Computed values

According to r²SCAN, Lu2O3 [R-3c, #167] has a formation energy of -3.8 eV per atom. Measurements on Lu2O3 (Ia-3) find a formation enthalpy of -1878.2 kJ/mol (298.15 K).

According to r2SCAN+U, BeFeSiO4 [R3, #146] has a formation energy of -2.6 eV per atom.

According to r2SCAN+U, zircon-type ScVO4 has a formation energy of -3.1 eV per atom.

According to r2SCANh, Tl2Mo4O13 [P63] has a formation energy of -1.9 eV per atom.

At the GGA-PBEsol level, In11S16 [R-3m, #166] shows a formation energy of -0.6 eV per atom.

According to r2SCAN+rVV10, ZnHfO3 [R-3c] has a formation energy of -2.9 eV per atom.

At the r²SCAN level, PdO2 [P42/mnm] shows a formation energy of -0.4 eV per atom.

At the r2SCANh level, Lu3Ga2Al3O12 garnet shows a formation energy of -3.3 eV per atom.